crystal  case  theory  remark  result
bilayer of BiTeI (Te-Bi-I from the bottom) in AbC BcA stacking  site order: bottom to top, uppercase = anion  r2SCAN+rVV10  -  interlayer spacing d (between the facing atomic planes) 3.362 Å; rigid-layer shear (C) mode frequency 10.1 cm⁻¹; layer-breathing phonon frequency with the layers treated as rigid 21.0 cm⁻¹
parallel bilayer GaSe with AbbA BccB stacking  out-of-plane pressure of 2 GPa, stacking labeled bottom to top, anions in uppercase  rev-vdW-DF2  not checked against measurements; sensitive to the choice of valence shells  interlayer spacing d (between the facing atomic planes) 2.918 Å
bilayer of GaSe-type GaInTe2 (Te-Ga-In-Te from the bottom) in AbbA BccB stacking  site order: bottom to top, uppercase = anion  rev-vdW-DF2  not checked against measurements; sensitive to the choice of valence shells  interlayer spacing d (between the facing atomic planes) 3.298 Å
a bilayer of PtSSe (Se-Pt-S from the bottom) on PtS2 in AbC AcB stacking  sites lettered from the bottom, anions in capitals, strained to a common lattice  rev-vdW-DF2  not checked against measurements; sensitive to the choice of valence shells  interlayer spacing d (between the facing atomic planes) 2.827 Å
HfSSe (S-Hf-Se from the top) on HfS₂ in the AbC AbC stacking  anion positions in capital letters, lowest plane first, strained to remove the lattice mismatch  r2SCAN+rVV10  not checked against measurements  interlayer spacing d (between the facing atomic planes) 3.080 Å; potential step ΔV (upper minus lower vacuum) 22.5 mV; rigid-layer shear (C) mode frequency 15.8 cm⁻¹; layer-breathing phonon frequency with the layers treated as rigid 30.1 cm⁻¹; transferred electron density Δn (bottom layer → top layer) 0.06 ×10¹² cm⁻²
bilayer of GaSe-type Ga2SeTe (Te-Ga-Ga-Se from the bottom) on SnSe2 in AbC AbbA stacking  anion positions in capital letters, lowest plane first, strained to remove the lattice mismatch  rev-vdW-DF2  not checked against measurements; rough, as the gap is nearly or fully closed; sensitive to the choice of valence shells  interlayer spacing d (between the facing atomic planes) 3.136 Å